Simulation summary

Crystal  Space group  Theory  Remark  Magnetic moment [μB/atom]
Cu$_2$As$_2$O$_7$  C2/m  r²SCAN  not the ground state  0.18